Crystal; Symmetry; Case; Method; Remark; Result
Cs2MoCl4Br2; I4/mmm, no. 139; Rb-on-Cs substitution, 1-in-8 replacement; PBEsol+DMFT; -; "largest lasting moment of a d shell in the paramagnet 1.877 μB; largest instantaneous moment of a d shell 2.284 μB"
Fe3Ir; Fm-3m, no. 225; -; PBEsol+DMFT; -; "largest lasting moment of a d shell in the paramagnet 2.428 μB; largest instantaneous moment of a d shell 2.703 μB"
CoAg; R-3m, no. 166; -; PBEsol+DMFT; -; "largest lasting moment of a d shell in the paramagnet 1.475 μB; largest instantaneous moment of a d shell 1.813 μB"
FePtNi2; P4/mmm, no. 123; -; PBEsol+DMFT; -; "largest lasting moment of a d shell in the paramagnet 2.701 μB; largest instantaneous moment of a d shell 2.882 μB"
Fe5AgGe2; R3m, no. 160; short dopant–dopant distance; PBEsol+DMFT; -; "largest lasting moment of a d shell in the paramagnet 2.463 μB; largest instantaneous moment of a d shell 2.688 μB"
TiW7O16; P1, no. 1; -; PBEsol+DMFT; -; "largest lasting moment of a d shell in the paramagnet 0.178 μB; largest instantaneous moment of a d shell 1.251 μB; mass enhancement of the quasiparticles 1.054"
Mg5MnPt6; Immm, no. 71; neutral Pt-site vacancy (next to 6 Mg, 2 Mn and 4 Pt), calculated in a cell of 24 atoms; PBEsol+DMFT; -; "largest lasting moment of a d shell in the paramagnet 3.970 μB; largest instantaneous moment of a d shell 4.056 μB"
Fe5CoPt4; Pmmm, no. 47; -; PBEsol+DMFT; -; "largest lasting moment of a d shell in the paramagnet 2.498 μB; largest instantaneous moment of a d shell 2.760 μB"
CuMoO4-III; -; F-on-O substitution (next to 1 Cu and 1 Mo), 1-in-16 replacement; PBEsol+DMFT; not the ground state; "largest lasting moment of a d shell in the paramagnet 0.927 μB; largest instantaneous moment of a d shell 1.633 μB"
BaRhZn2(11-20) surface; R3m, no. 160; film 4.4 angstroms in thickness; PBEsol+DMFT; -; "largest lasting moment of a d shell in the paramagnet 0.024 μB; largest instantaneous moment of a d shell 0.874 μB; mass enhancement of the quasiparticles 1.019"
CoNi4(10-11) surface; R-3m, no. 166; film 4.2 angstroms in thickness; PBEsol+DMFT; -; "largest lasting moment of a d shell in the paramagnet 1.306 μB; largest instantaneous moment of a d shell 1.782 μB; mass enhancement of the quasiparticles 3.487"
Ti2In; I4/mmm; -; PBEsol+DMFT; -; "largest lasting moment of a d shell in the paramagnet 0.174 μB; largest instantaneous moment of a d shell 1.676 μB; mass enhancement of the quasiparticles 1.244"
Nb4WGe3; I4/mcm, no. 140; -; PBEsol+DMFT; -; "largest lasting moment of a d shell in the paramagnet 0.051 μB; largest instantaneous moment of a d shell 1.725 μB; mass enhancement of the quasiparticles 1.080"
SrNi2ZnF8; Cmmm, no. 65; H-on-F substitution (next to 2 Ni and 1 Zn), 1-in-32 replacement; PBEsol+DMFT; -; "largest lasting moment of a d shell in the paramagnet 1.941 μB; largest instantaneous moment of a d shell 1.956 μB"
Ta5Nb2; I4/mmm, no. 139; -; PBEsol+DMFT; -; "largest lasting moment of a d shell in the paramagnet 0.132 μB; largest instantaneous moment of a d shell 1.740 μB; mass enhancement of the quasiparticles 1.035"
CrRh6Ga; P4/mmm, no. 123; neutral Ga antisite on the Cr site, calculated in a cell of 32 atoms; PBEsol+DMFT; -; "largest lasting moment of a d shell in the paramagnet 0.971 μB; largest instantaneous moment of a d shell 2.363 μB"
CrNi3Te4; P-43m, no. 215; -; PBEsol+DMFT; -; "largest lasting moment of a d shell in the paramagnet 0.960 μB; largest instantaneous moment of a d shell 2.344 μB"
Sc6Ru5Ge; Immm, no. 71; -; PBEsol+DMFT; -; "largest lasting moment of a d shell in the paramagnet 0.043 μB; largest instantaneous moment of a d shell 1.435 μB; mass enhancement of the quasiparticles 1.066"
Co4Ni8Cu; C2/m; -; PBEsol+DMFT; -; "largest lasting moment of a d shell in the paramagnet 1.416 μB; largest instantaneous moment of a d shell 1.788 μB; mass enhancement of the quasiparticles 3.045"
FeN2; Pnnm, no. 58; -; PBEsol+DMFT; -; "largest lasting moment of a d shell in the paramagnet 0.641 μB; largest instantaneous moment of a d shell 1.703 μB; mass enhancement of the quasiparticles 1.813"
MgCr6P4; P-6m2; neutral P vacancy (6-fold site), 33-atom cell; PBEsol+DMFT; -; "largest lasting moment of a d shell in the paramagnet 0.851 μB; largest instantaneous moment of a d shell 2.154 μB"
Co5NiAl2; Amm2, no. 38; -; PBEsol+DMFT; -; "largest lasting moment of a d shell in the paramagnet 0.578 μB; largest instantaneous moment of a d shell 1.506 μB; mass enhancement of the quasiparticles 1.869"
FeSi2; Cmce; -; PBEsol+DMFT; -; "largest lasting moment of a d shell in the paramagnet 0.022 μB; largest instantaneous moment of a d shell 1.553 μB"
CaMnGe2O7; C2, no. 5; -; PBEsol+DMFT; -; "largest lasting moment of a d shell in the paramagnet 2.972 μB; largest instantaneous moment of a d shell 3.163 μB"